Calculated properties

* cubic SrSe(100) on cubic PbSe(100): r2SCAN+rVV10 ideal work of separation (W_sep) 0.866 J m⁻², closest atomic contact across the interface 3.09 Å, interfacial dipole -0.766 eV
* tetragonal Sn(100) on NaTl-type LiGa(111), lattice match 2: r2SCAN+rVV10 ideal work of separation (W_sep) 1.10 J m⁻², closest atomic contact across the interface 2.74 Å, contact potential difference Φ(Sn) − Φ(LiGa) 1.16 eV
* hexagonal Mg(10-11) on tetragonal Nb5Te4(110): r2SCAN+rVV10 ideal work of separation (W_sep) 1.01 J m⁻², closest atomic contact across the interface 2.92 Å, contact potential difference Φ(Mg) − Φ(Nb5Te4) -0.0721 eV
* orthorhombic Rb2PtS2(011) on cubic BeSe(110), lattice match 2: r2SCAN+rVV10 ideal work of separation (W_sep) 0.233 J m⁻², closest atomic contact across the interface 3.38 Å, interfacial dipole -0.714 eV
* α-Al(110) on rhombohedral Ba2BiSbO6(11-20): r2SCAN+rVV10 (remark: this method failed a lab check: work of separation) ideal work of separation (W_sep) 1.74 J m⁻²
* fcc Pd(111) on monoclinic SrSiO3(10-1): r2SCAN+rVV10 (remark: this method failed a lab check: work of separation) ideal work of separation (W_sep) 0.803 J m⁻²
* cubic CaO(100) on cubic InAs(110): r2SCAN+rVV10 ideal work of separation (W_sep) 0.436 J m⁻², closest atomic contact across the interface 2.24 Å, interfacial dipole -1.80 eV
* bcc Nb(110) on tetragonal InGaAs2(112) [zincblende (110)]: r2SCAN+rVV10 (remark: this method failed a lab check: work of separation) ideal work of separation (W_sep) 2.63 J m⁻²